First-principles data

InAl7N8 (Cm), Ca on Al's site, an ordered alloy, on the 2a site with 4 N neighbours at a mean 1.91 Å / DD-RSH-CAM / minimum Ca–N interatomic distance in charge state 0: 2.22 Å / calcium displacement from the lattice site in the 0 charge state: 0.08 Å / minimum Ca–N interatomic distance in charge state -1: 2.21 Å / calcium displacement from the lattice site in the -1 charge state: 0.04 Å
pristine TiN(100), MoO2Cl2 adsorbed on a full inhibitor layer of acetylacetone (enol) (bound by Hacac → C5H7O2* + ½ H2; 3.4 per nm²), lateral cell area: 1.78 nm² / transition-state theory on optB88-vdW//r2SCAN+rVV10 (remark: not checked against measurements; the adsorbed precursor is ionized, so this holds only at about one per cell; with estimated vibrations) / Arrhenius desorption activation energy of the intact molecule at 400 °C: 0.92 eV / log10 of the first-order rate constant for molecular desorption in s⁻¹ at 250 °C: 7.5 / log10 of the first-order rate constant for molecular desorption in s⁻¹ at 400 °C: 9.5 / log10 of the first-order rate constant for molecular desorption in s⁻¹ at 550 °C: 10.8
RhAl (Pm-3m), free-standing 0.96 nm diameter [111] nanowire, 28 atoms per repeat, as Al14Rh14 / PBEsol on rescaled r2SCAN geometries / DOS at EF: 0.839 states/(eV atom)
clean Ir(111) surface, surface Ir atom (bonded to H and 9 Ir; level with the adsorbate-free surface's top heavy atom) beside reacted HCHO (split into CHO (on Ir) and H (on Ir)), at a coverage of 0.98/nm² / r2SCAN on r2SCAN+rVV10 geometries (remark: other products may be lower) / ground-state QTAIM charge of Ir: -0.02 e / Ir Bader charge (core-hole state, incl. hole charge): -0.20 e